At the r2SCAN meta-GGA level, Al4CO4 (Cmc21) (+1.5% uniaxial strain along [001]) shows an E_strain of 1.442 meV atom⁻¹ and a uniaxial stress (tension positive) of 2.519 GPa.

At the r2SCAN+D3(BJ) level, wurtzite-derived Mg2PN3 (+0.5% uniaxial deformation along [001]) shows an E_strain of 0.128 meV atom⁻¹ and a uniaxial stress (tension positive) of 0.771 GPa.